First-principles data

- Ti3IrPdIn3 [P-6, no. 174]: PBEsol+DMFT largest lasting moment of a d shell in the paramagnet 0.217 μB, largest instantaneous moment of a d shell 1.631 μB, mass enhancement of the quasiparticles 1.209
- Pd3Se2 [Cmcm, no. 63]: hybrid DFT (HSE06) theoretical band gap 0.0 eV
- ZrNiGe [P4/nmm], at 15 GPa: DFT (r2SCAN) lattice constant a 3.727 Å, lattice constant c 6.288 Å, density 8.464 g/cm³, mean distance to the nearest neighbour 2.491 Å, shortest distance from Ge to its first shell of neighbours 2.389 Å, longest distance from Ge to its first shell of neighbours 2.728 Å
- C6H16B2Cl4N2 [P-1, no. 2]: HSE06+D3 volume 10 Å³/atom
- ordered InSe0.5S0.5 [P-3m1, no. 164]: GW (G0W0@PBE) theoretical smallest direct gap 1.330 eV
- sodium hydroselenide (NaHSe) [P4/nmm, no. 129]: HSE06+D3 reflectance at 589 nm 8.563 %, refractive index at 589 nm 1.827, extinction coefficient at 589 nm 0.000, refractive index at 193 nm 2.229, extinction coefficient at 193 nm 0.755
- CuCo5 [Cmmm, no. 65]: MACE-MPA-0 (machine-learned potential) shear modulus (Hill average) 92.74 GPa, Young's modulus (Hill average) 238.5 GPa, Poisson's ratio (Hill average) 0.286, longitudinal speed of sound in a polycrystal 5.886 km/s, transverse speed of sound in a polycrystal 3.223 km/s, elastic Debye temperature 479.6 K
- ordered Cd2SnSe0.5Te2.5 [P3m1, no. 156], in the Pb4Sn2SeTe5 lattice: DFT (r2SCAN) density of states within about 0.4 eV of the Fermi level 0.129 states/eV per atom